LiBaLuS3 (Cmcm)
functional: DFT (r2SCAN)
⟨V_Bader⟩(Li): 3.2 Å3
⟨V_Bader⟩(Ba): 26.3 Å3
⟨V_Bader⟩(Lu): 13.9 Å3
⟨V_Bader⟩(S): 31.3 Å3